First-principles data

Calculations on Al4As3Sb [Cm] with DFT (PBEsol) yield an electron effective mass of 0.12 m0.